Computed values

Q: What does DFT (r2SCAN) give for Ni2Sb3 (P63/mmc)?
A: The K0 is 78 GPa.

Q: What does r2SCAN+rVV10 give for Ge1 P2 Rb2 (Ibam)?
A: The magnetic moment per atom is 0.0 μ_B/atom.

Q: What does DFT (r2SCAN) give for As3 Ga4 N1 (P-43m) (remark: only rough, in a semimetal)?
A: The intermediate principal plasma energy normalized to the largest is 1.

In experiments on TiO2 (Pbca), the band gap is 3.0 eV (brookite).
Q: What does hybrid DFT (HSE06) give for brookite titanium(IV) oxide?
A: The calculated electronic band gap is 3.9 eV.

Q: What does HSE06, of the electrons alone, at long wavelengths give for the barium zirconium oxide Ba2Zr7O16 (R-3)?
A: The linear birefringence is 0.058 and the optical refractive index is 2.072.

Q: What does DFT (r2SCAN) give for an intermetallic Mn3Pt5(111) slab (Cmmm)?
A: The surface energy is 2.0 J m⁻².

Task: estimate the phonons at Γ and the response to a field (r2SCAN) result for α′-digallium trisulfide (Cc).
Answer: ε_static as supplied to AMSET 9.3 and effective polar optical phonon energy 32 meV

Task: estimate the DFT (r2SCAN) result for Gd7Ni2Te2 (Imm2).
Answer: modulus of rigidity (G) 27 GPa and elastic modulus (E) 71 GPa

Task: estimate the r2SCAN+rVV10, from the Fermi surface result for the niobium palladium sulfide Nb2PdS6 (C2/m).
Answer: directionally averaged Drude plasma energy 1.65 eV

Q: What does HSE06 with spin-orbit coupling where it matters, averaged at 300 K, over all directions give for the magnesium cadmium oxide MgCdO2 (R-3m)?
A: The avg. mh* at the HSE06 level is 1.25 mₑ.

Task: estimate the HSEsol result for Ca5 S1 Te4 (I-4m2).
Answer: magnetic moment per atom 0.0 μ_B/atom

When InGaO3 (β-Ga2O3 type, C2/m) is measured, the band gap is 3.3 eV (approximate).
Q: What does G₀W₀@r2SCAN give for hexagonal InGaO3 (P63/mmc)?
A: The fast impact-ionisation onset E_onset (electrons, G0W0) is 11.72 eV, the one-shot GW band gap adopted for the impact-ionization rate calculation is 3.72 eV, the onset of fast hole impact ionization (II) in one-shot GW is 11.6 eV and the G0W0 electron lifetime at 15 eV above the CBM is 3.59 fs.

Task: estimate the Boltzmann equation in PET-MAD, on a structure that the potential relaxed and DFT didn't result for La3InSe6 (Cmc21) (temperature: 300).
Answer: Tr(κL)/3 at 300 K (BTE, ML interatomic potential) 1.65 W m⁻¹ K⁻¹, κph at 300 K along the most thermally conductive direction, from the BTE using a machine learning potential (MLP) 1.85 W m⁻¹ K⁻¹, κL along the lowest-κ direction at 300 K (MLIP, BTE) 1.38 W m⁻¹ K⁻¹, κL anisotropy (max/min) at 300 K from the phonon BTE with an ML potential 1.34, directionally averaged lattice thermal conductivity κL of the isotopically pure crystal at 300 K from the phonon BTE with an ML potential 1.66 W m⁻¹ K⁻¹ and average phonon linewidth-to-frequency ratio at 300 K from the Boltzmann transport equation with a machine-learned interatomic potential 1.66 %

Q: What does Meep, on r2SCAN with the gap of HSE06 give for ilmenite-type manganese metagermanate (R-3)?
A: The extinction ratio of the wire-grid polariser at a wavelength of 248 nm is 3.8 dB and the wire-grid transmission for the passed polarisation at 248 nm is 86 %.

Q: What does Eliashberg theory (on r2SCAN's linear response, with PBEsol's spin-orbit correction) give for the scandium tungsten carbide Sc2WC2 (C2/c)?
A: The electronic heat capacity coefficient calculated with r2SCAN, after any correction for spin-orbit interaction is 5.91 mJ/(mol K²), the r2SCAN superconducting critical temperature from the anisotropic Eliashberg equations with any spin–orbit coupling (SOC) correction applied is 0.1 K, the electron-phonon mass enhancement parameter λ is 0.33, the isotropic Migdal–Eliashberg critical temperature is 0.0 K, the r2SCAN λ⟨ω²⟩ with spin-orbit correction where applied is 737 meV² and the logarithmic average phonon frequency ω_log in r2SCAN, including any spin-orbit correction is 34.4 meV.

Task: estimate the hybrid DFT (HSE06) result for AgMg2InSe4 (Cm).
Answer: calculated electronic band gap 1.1 eV

Q: What does derived from AMSET without the carriers' screening of phonons (r2SCAN's bands fitted to HSE06's, with spin-orbit coupling), and from the phonons' Boltzmann equation (r2SCAN+rVV10) give for Al2 P1 Sb1 (I-42d)?
A: The p-type zT_max at 900 K with κ_lat extrapolated from 300 K is 0.307.

Q: What does perturbation theory (r2SCAN) give for the magnesium zinc selenide MgZn4Se5 (P3m1)?
A: The optical dielectric constant (AMSET input) is 5.9.

Q: What does DFT (r2SCAN) give for a chalcopyrite silver aluminum ditelluride(110) slab?
A: The surface energy is 0.3 J m⁻².

Task: estimate the r2SCAN+U result for F2 Mn1 Ni1 O2 (P2/c).
Answer: ΔHf -2.0 eV atom⁻¹

Task: estimate the DFT (r2SCAN) result for the (0001) facet of dysprosium phosphide Dy4P3 (R-3m).
Answer: surface energy 1.0 J m⁻²

Task: estimate the DFT (r2SCAN) result for Ag2 Be1 Ge1 O4 (I-4).
Answer: lattice contribution to the thermal conductivity at 300 K, maximized over direction (Boltzmann equation, r2SCAN functional) 1.94 W m⁻¹ K⁻¹

Q: What does DFT (r2SCAN) give for intermetallic Nb5W3 (Im-3m)?
A: The volume per atom is 17 A^3/atom.

Q: What does r2SCAN+rVV10 give for the palladium germanide Pd3Ge4 (R-3m)?
A: The ΔHf is -0.2 eV atom⁻¹.

Q: What does rev-vdW-DF2 give for CaGa2H2 (P-3m1)?
A: The magnetic moment per atom is 0.0 μ_B/atom.

Q: What does r2SCANh, of the electrons alone, at long wavelengths give for CuZn3InS5 (P1)?
A: The linear birefringence is 0.037 and the optical refractive index is 2.398.

Q: What does DFT (r2SCAN) give for intermetallic Ag2HfIn (Fm-3m)?
A: The magnetic moment per atom is 0.0 μ_B/atom.

Q: What does DFT (r2SCAN) give for an intermetallic Sc2Pd3Ga(10-14) slab (P-3m1)?
A: The work function is 3.8 eV.

Q: What does DFT (PBEsol) give for the lithium iron phosphide LiFeP (P4/nmm)?
A: The ΔHf is -0.7 eV atom⁻¹.

Task: estimate the DFT (r2SCAN) result for intermetallic Sr3Cu2Sn7 (Cmmm).
Answer: modulus of rigidity (G) 27 GPa and elastic modulus (E) 68 GPa

Task: estimate the strained cells' stresses (r2SCAN+rVV10) result for the magnesium mercury zinc selenide Mg2HgZnSe4 (I-42m).
Answer: longitudinal elastic constant supplied to AMSET 79 GPa

Q: What does DFT (r2SCAN) give for the (101) facet of lead telluride PbTe2 (I4/mcm)?
A: The surface energy is 0.2 J m⁻².